Simulation summary

parallel-stacked bilayer MoSe₂ along the AbA BcB → AbA CaC sliding path, biaxially strained by +1%, stacking written from the bottom layer up, anion sites capitalized; rev-vdW-DF2 (remark: the same calculation in r2SCAN+rVV10 missed its lab check; sensitive to the choice of valence shells); Frenkel–Kontorova width of a shear-type domain wall 3.56 nm